F12Li3Na3Sc2 garnet / r2SCAN meta-GGA (remark: without LO-TO splitting) / highest Γ-point phonon frequency: 608 cm-1
potassium zirconium selenide K2ZrSe3 (No. 12) / HSE06 hybrid DFT / calculated smallest direct band-gap energy Eg,dir: 2.34 eV
BaBr2Cl4 (No. 97) / HSE06 hybrid DFT / calculated energy gap: 3.19 eV
BrGeI (No. 59) / rev-vdW-DF2 / volume per atom: 32.9 Å³/atom
Ba2TaSbO6 (R3) / r2SCAN meta-GGA / DOS effective mass of electrons mde: 1.31 mₑ / effective electron mass mn* in the direction of lowest mass: 1.08 mₑ / electron effective mass in the heaviest direction: 1.56 mₑ / interband spacing to the next-higher band at the electron band edge: 0.35 eV / valence-band DOS effective mass: 0.77 mₑ / smallest principal effective mass of holes: 0.71 mₑ
rock-salt scandium arsenide / phonons alone in r²SCAN, at 300 K / electron MFP at 300 K: 30.2 nm
InSnF3 (C2/m) / r2SCAN meta-GGA / heat of formation: -2.17 eV per atom
strontium gold silicide SrAuSi (No. 194) / r2SCAN meta-GGA / mass per unit volume: 7.06 g/cm³ / E_hull (compound itself excluded from the hull): 24 meV/atom / energy of cohesion: 4.00 eV per atom / electronic density of states at the Fermi level N(EF): 0.57 per eV per atom
CLiSeY (No. 12) / r²SCAN+rVV10 / volume per atom: 17.5 Å³/atom
calcium platinum arsenide CaPtAs (No. 187) / r2SCAN meta-GGA / bandwidth of hyperbolic dispersion: 0.22 eV / CIE 1976 a,b chroma: 11 / L* value: 72 / a* (redness/greenness): 4 / b*: 10 / smallest principal plasma frequency ħω_p: 3.17 eV
LuHSe (P63/mmc), carriers: holes / PBEsol, with HSE06's band energies / hole mobility along the highest-mobility axis (full matrix elements): 330 cm²/(V s) / in-plane hole mobility (ab plane of a tetragonal, trigonal or hexagonal crystal): 330 cm²/(V s) / mobility of holes in the c direction for tetragonal, trigonal or hexagonal symmetry: 86 cm²/(V s) / weighted hole mobility μ(m*_DOS/me)^(3/2): 48 cm²/(V s) / momentum relaxation time τm for holes: 35 fs / p-type Seebeck coefficient magnitude predicted by that model for 10¹⁸ carriers/cm³: 330 uV/K
hafnium nickel phosphide HfNi4P2 (No. 136), wavelength: 633, thickness: 10 / PBEsol, from the optical spectrum / intraband plasma frequency: 3.36 eV